First-principles data

PBEsol gives Ga$_5$Fe$_2$Ba (Immm) a magnetization M of 0.25 μ_B/atom.
OFR2 gives SnRuMn$_2$ (F-43m) (spins up-up-down-down) a magnetization M of 0.00 μ_B/atom.